First-principles data

BeFe2Si [Fm-3m], on the lattice of CoFe2Si
functional: OFR2
total magnetic moment per atom: 0.3 μB per atom